First-principles data

reaction Si3H8* → SiH3SiH2SiH2* + H* on Si-terminated CoSi2(111) precovered with 2.7 Me-amd per nm², 1.49 nm² cell, Me-amd: N,N'-dimethylacetamidinate by r2SCAN+rVV10//rev-vdW-DF2 (remark: not checked against measurements; the layer rearranges into a lower form than its reference; the layer has a lower arrangement that the search missed) -> reaction energy (each species adsorbed separately) -0.92 eV
amorphous HfO2 with 6.7 OH per nm², N atom (in C6H18N3Zr; bonded to 2 C and Zr; one of 3 alike) of the adsorbed product of the step O-H* + Zr(NMe2)4 → O-Zr(NMe2)3* + HNMe2, coverage 0.84 per nm² by r2SCAN on r2SCAN+rVV10 geometries (remark: one small patch, and a learned potential made the glass; the product may have lower forms) -> Bader charge of N (ground state) -1.30 e, Bader charge of N (with the core hole, counting its charge) -1.22 e, adsorbate's gain of Bader electrons with the core hole (which overstates the charge transfer) 0.15, range of the initial-state N 1s shifts over the like atoms (highest less lowest) 0.14 eV
Si-Ge bond breaking by OH⁻(aq) in SiGe modeled as a Si(OH)<sub>3</sub>-Ge(SiH<sub>3</sub>)<sub>3</sub> cluster, 3 additional explicit water molecules, 1 M etchant, associative mechanism by LC-ωPBE-D3(BJ)/SMD//B3LYP-D4 (remark: this method missed its lab check) -> Gibbs energy of the reactant complex relative to the separated reactants (25 °C) -14.0 kJ/mol, Gibbs energy of the first transition state relative to the separated reactants (Si-O forms and H transfer, 25 °C) 44.7 kJ/mol, Gibbs energy of the first intermediate relative to the separated reactants (adduct, 25 °C) 9.6 kJ/mol, Gibbs energy of the second intermediate relative to the separated reactants (with the bond broken and a new group on the center, 25 °C) -40.9 kJ/mol, Gibbs energy of the third transition state relative to the separated reactants (H transfer, 25 °C) -28.4 kJ/mol, Gibbs energy of the product complex relative to the separated reactants (25 °C) -81.8 kJ/mol
a rearranged form of bare C54-TiSi2(001), after adsorbing 7.7 N per nm², 1.57 nm² cell by r2SCAN+rVV10 (remark: a rebuilt layer, which a real surface needn't reach) -> mean Bader charge before the modification (surface Ti bonded to 1 N of the added atoms) 1.27 e, mean Bader charge after the modification (surface Ti bonded to 1 N of the added atoms) 1.31 e, mean length of the intact back bonds to Si, Ti before the modification (surface Ti bonded to 1 N of the added atoms) 2.667 Å, mean length of the intact back bonds to Si, Ti after the modification (surface Ti bonded to 1 N of the added atoms) 2.696 Å
cyclo[CH<sub>2</sub>CH<sub>2</sub>CHCHCH](ad) → HCp(ad) + H(ad) step on the mixed Al/Ru termination of RuAl(110) by rev-vdW-DF2 (remark: this method missed its lab check) -> activation barrier from the adsorbed reactant 0.12 eV
indium zinc oxide (amorphous, 2 In per 1 Zn), O atom (bonded to 3 In and 1 Zn; 3.70 Å from the defect) at an O vacancy (charge +2; the missing O was bonded to 3 In and 1 Zn; nearest metals In at 2.0 Å, Zn at 2.4 Å, In at 2.5 Å, In at 2.6 Å and Zn at 3.2 Å) by LAK on r2SCAN geometries (remark: such values missed their lab check; a learned potential made the glass; the sign means little, as η is near 1) -> quadrupole coupling C_Q of ¹⁷O -1.75 MHz
NTa (P-62m, no. 189), dissolved Ca, element-rich limits at μ<sub>i</sub> = μ<sub>i</sub>(pure element) or where a vacancy formation energy reaches zero, other compounds neglected by PBEsol on r2SCAN geometries (remark: the same calculation in r2SCAN missed its lab check; may not be converged with the cell's size; this route is in doubt) -> equilibrium activation energy of diffusion by Ta vacancies, from its most stable site (Ta-rich) 7.26 eV, equilibrium activation energy of diffusion by Ta vacancies, from its most stable site (N-rich) 4.57 eV
hydrogen interstitial (H_i) in the vicinity of the monolayer MoS<sub>2</sub>/a-Al<sub>2</sub>O<sub>3</sub> interface, host a-Al<sub>2</sub>O<sub>3</sub>, depth from interface 1: 6.5 Å, bonded neighbors: 1 O at q = +1, 2 Al at q = -1 by r2SCAN+rVV10 (remark: one site in one model; one charge is only metastable; its depth differs with its charge; the same calculation in HSE06 missed its lab check) -> transition level above valence band of monolayer MoS2 (+1/-1) 1.86 eV
wet-etch step in which aqueous H<sub>2</sub>O<sub>2</sub> breaks the Y-O bond of the Y<sub>2</sub>O<sub>3</sub> cluster model YF<sub>2</sub>(H<sub>2</sub>O)-OY(OH)<sub>2</sub>(H<sub>2</sub>O) while keeping its own O-O bond, 3 additional explicit water molecules, 1 M etchant, pathway in which the metal first binds the incoming group by ωB97M-V/C-PCM//B3LYP-D4 (remark: this method missed its lab check; in ωB97M-V/SMD it lies below a neighboring minimum, so is no barrier from that side; includes the metal's uptake of water; the metal may hold too few waters; forms with a further bridge, which can be much lower, were left out) -> Gibbs energy of the second transition state relative to the separated reactants (H transfer, 25 °C) -134.4 kJ/mol, Gibbs energy of the third transition state relative to the separated reactants (H transfer, 25 °C) -150.5 kJ/mol
SiGe (F-43m) with Be on 3.12% of the Si sites (7.3×10²⁰ cm⁻³), ordered alloy, periodic array of neutral dopants, at the undoped r2SCAN lattice, no spin-orbit coupling by r²SCAN (remark: not checked against measurements) -> Fermi level below the valence band edge (undoped host with as many holes in rigid bands) 0.451 eV, density of states at the Fermi level (undoped host with as many holes in rigid bands) 5.5e+21 per eV per cm³
dangling-bond center P2O≡In• near the interface between Al<sub>2</sub>O<sub>3</sub> and an In-terminated InP(001) substrate, 0.4 Å into the InP from interface 2, the lower cation-terminated (001) face of InP against Al2O3, total charge 0, reaction: In-H + H2O → In-OH + H2 by HSE06 (remark: one path at one site in one model; an end point may not be fully relaxed; not checked against measurements) -> forward barrier 0.87 eV, reverse barrier 1.18 eV, reaction energy (final less initial state) -0.31 eV
zinc-blende SiGe (F-43m), Au on Si's site, an ordered alloy, charge +1, spin 1, about C1 symmetry, nucleus: Si with 4 Ge at 2.38 to 2.42 Å, 3.98 Å from the atom with the most spin by HSE06 (remark: the ground state is unsure; the isotropic part lacks core polarization) -> isotropic ²⁹Si hyperfine coupling a -5.02 MHz, axial ²⁹Si hyperfine coupling b (A∥ = a + 2b) -1.85 MHz